Simulation summary

crystal  space group  case  theory  remark  result
Cr6GaAs  Pm-3  Si substituting for Ga, 1 in 4  PBEsol  -  electronic density of states near the Fermi level (within about 0.4 eV) 0.759 states/eV per atom
Ag5CuSn2  Fmm2  neutral silver vacancy defect (site 2 of 5), supercell size: 32 atoms  r2SCAN  -  electronic density of states near the Fermi level (within about 0.4 eV) 0.280 states/eV per atom
Hf2Zr2MoC5  R3m  neutral carbon vacancy defect (site 1 of 5), supercell size: 30 atoms  r2SCAN  -  electronic density of states near the Fermi level (within about 0.4 eV) 0.254 states/eV per atom
Ti5IrGa2  I4/mmm  neutral gallium on the titanium site (next to 2 Ga, 4 Ir and 8 Ti), supercell size: 32 atoms  HISS  -  electronic density of states near the Fermi level (within about 0.4 eV) 0.482 states/eV per atom
MgPtIn4  I4/mcm  -  SCAN+rVV10  -  electronic density of states near the Fermi level (within about 0.4 eV) 0.363 states/eV per atom
D019 WCo3  P63/mmc  Al substituting for W, 1 in 6  HSE12s  doubtful: the cell isn't fully relaxed  electronic density of states near the Fermi level (within about 0.4 eV) 0.300 states/eV per atom; spin polarisation near the Fermi level -3.78 %; total spin magnetic moment of the cell 41.3 μB; largest local spin magnetic moment μ_spin 2.535 μB
MgFe6P4  P-6m2  neutral oxygen in an interstitial position, supercell size: 33 atoms  PBEsol  doubtful: the average over energy may be far from the value at the Fermi level itself, and can even change the other way  electronic density of states near the Fermi level (within about 0.4 eV) 0.994 states/eV per atom
TiRh2Pd  P4/mmm  neutral Ti-on-Pd antisite, 32-atom cell  rev-vdW-DF2  -  electronic density of states near the Fermi level (within about 0.4 eV) 0.797 states/eV per atom
Magnéli phase Ti5O9  -  substitutional arsenic impurity at the oxygen site (site 8 of 9), 1/18 substitution  r2SCAN+D3(BJ)  doubtful: the run may have ended in a false, metastable or unconverged electronic or spin state  electronic density of states near the Fermi level (within about 0.4 eV) 0.386 states/eV per atom; spin polarisation near the Fermi level 44.06 %; total spin magnetic moment of the cell 2.963 μB; largest local spin magnetic moment μ_spin 0.505 μB
CaAu2Al  P63/mmc  -  r2SCAN  -  electronic density of states near the Fermi level (within about 0.4 eV) 0.358 states/eV per atom
Ta3Nb4N7  Amm2  -  rev-vdW-DF2  -  electronic density of states near the Fermi level (within about 0.4 eV) 0.119 states/eV per atom
LaCu2Bi2S2O4  C2/m  substitutional chlorine impurity at the sulfur site, 1/8 substitution  r2SCAN+D3(BJ)-ATM  -  electronic density of states near the Fermi level (within about 0.4 eV) 0.275 states/eV per atom
Fe2Pt3Al  Cmmm  -  HSE06  -  electronic density of states near the Fermi level (within about 0.4 eV) 0.255 states/eV per atom; spin polarisation near the Fermi level -30.40 %; largest local spin magnetic moment μ_spin 3.470 μB
Ba2Zn4InGe3  P-4m2  -  r2SCAN+SOC  -  electronic density of states near the Fermi level (within about 0.4 eV) 0.259 states/eV per atom
GaGe2Sb  I-42d  neutral Sb-on-Ga antisite, 32-atom cell  HSE06  -  electronic density of states near the Fermi level (within about 0.4 eV) 0.250 states/eV per atom
Ti3Nb2Ru6Al  Pmm2  neutral Al-on-Nb antisite (site 2 of 2), 24-atom cell  LAK  -  electronic density of states near the Fermi level (within about 0.4 eV) 0.198 states/eV per atom